Calculated properties

At the PET-OMAD-S+D3(BJ) (machine-learned potential) level, AlGaAs₂ (P3m1, no. 156) shows an atomic volume of 22.1 Å³ per atom.